Calculations on CsCl-type CsBr with r2SCAN+rVV10 yield a volume of 38.7 Å³/atom.
With r2SCAN, we obtain for EuSO4 (P-3m1) a volume of 15.0 Å³/atom.
With r2SCAN+rVV10, we obtain for CsNbOBr4 (C2) a volume of 29.4 Å³/atom.
Calculations on TiV2B2C (Cmmm) with r2SCAN yield a volume of 9.5 Å³/atom.